* KYIn2I5Cl (P1): DFT (r2SCAN) formation enthalpy -1.4 eV atom⁻¹